Computed values

InAl₄N₃As₂ (R3m, rhombohedral) was studied in DFT-HSE06, where its E_form equals -0.50 eV atom⁻¹.